Simulation summary

compound & symmetry & system & functional & remark & result \\
\hline
Sr4SnO6 & R-3c & - & GGA-PBEsol & doubtful & hole effective mass (harmonic mean over directions) 1.192 m₀ \\
SrIrCuZn & R3m & neutral Ir-on-Zn antisite, 32-atom cell & r2SCAN meta-GGA & - & density of states within about 0.4 eV of the Fermi energy 0.460 states/eV per atom \\
Hf3Ge2 & P4/mbm, tetragonal & Sr_Hf (4-fold site), 1 in every 18 substituted & PET-OMat-S (machine-learned potential) & - & substitution energy E_sub 2.8 eV \\
MgCd2Hg2Te5 & F222 & Se substituting for Te (next to 4 Hg), 1 in 15 & r2SCAN meta-GGA & - & substitution energy E_sub -0.1 eV \\